Simulation summary

Within GGA-PBEsol, the band of the rock of CH3 bonded to N (mixed with the antisymmetric deformation of CH3 bonded to N; Si-N stretch of N bonded to two C and Si; the highest in wavenumber of 4 such; one mode per cell) at the reacting site after the step Hf-O-H* + SiH(NMe2)3 → Hf-O-SiH(NMe2)2* + HNMe2 (earlier: HfCl4 binds at O-H and loses Cl as HCl, then H2O replaces the grafted group's Cl with OH, releasing HCl (three times)) on α-cristobalite SiO2(101) slab bearing 4.9 single silanols (≡Si-OH) per square nanometer of surface (1.6 nm² surface cell) (remark: not checked against measurements; the product may have lower forms) is found to have an IIR per cell (E ⊥ surface) of 0.1 km/mol. The band of the scissor of NH2 bonded to Si (the higher in wavenumber of 2 such; one mode per cell) at the reacting site after the step Ru(chd)(CO)3 → Ru(chd)(CO)2* + CO (chd = 1,3-cyclohexadiene) on β-Si3N4(0001) with 6.0 NH2/nm² and 6.0 NH/nm² (1.5 nm² surface cell) was studied in GGA-PBEsol (remark: not checked against measurements; the product may have lower forms), where its IIR per cell (E ⊥ surface) equals 18 km/mol. Within rev-vdW-DF2, the band of the antisymmetric C-H stretch of CH3 bonded to Si (2 modes per cell) at the reacting site after the step SiH3CH3(g) → SiH3* + CH3* (at the two atoms of one dimer (bare Si and bare Ge)) on otherwise H-terminated Si(001)-2×1 (2.4 nm² surface cell) (remark: not checked against measurements; the product may have lower forms) is found to have an IIR per cell (E ⊥ surface) of 0.2 km/mol.